Simulation summary

Within ωB97M-V//ωB97X-D3(BJ), gaseous SiCl3(NEtMe) (name: trichloro(ethylmethylamino)silane) is found to have a proportion of N 2p character in the vertically ionised molecular orbital of 67 %, a proportion of H 1s character in the vertically ionised molecular orbital of 11 %, a proportion of C 2p character in the vertically ionised molecular orbital of 9 %, a proportion of Cl 3p character in the vertically ionised molecular orbital of 7 % and an rms radius of the orbital vacated by ionization without geometry relaxation of 1.7 angstrom.
gaseous GaMe(NH2)2 (name: diamido(methyl)gallium) was studied in ωB97M-V//ωB97X-D3(BJ), where its proportion of N 2p character in the vertically ionised molecular orbital equals 99 % and its rms radius of the orbital vacated by ionization without geometry relaxation equals 1.9 angstrom.
Within ωB97M-V//ωB97X-D3(BJ), gaseous Si(NH2)(OMe)3 (name: aminotrimethoxysilane) is found to have a proportion of N 2p character in the vertically ionised molecular orbital of 67 %, a proportion of O 2p character in the vertically ionised molecular orbital of 26 % and an rms radius of the orbital vacated by ionization without geometry relaxation of 1.7 angstrom.
Within ωB97M-V//ωB97X-D3(BJ), gaseous SnMe3(dmae) (name: (2-dimethylaminoethoxo)trimethyltin) is found to have a proportion of N 2p character in the vertically ionised molecular orbital of 45 %, a proportion of C 2p character in the vertically ionised molecular orbital of 21 %, a proportion of H 1s character in the vertically ionised molecular orbital of 16 %, a proportion of O 2p character in the vertically ionised molecular orbital of 10 % and an rms radius of the orbital vacated by ionization without geometry relaxation of 2.3 angstrom.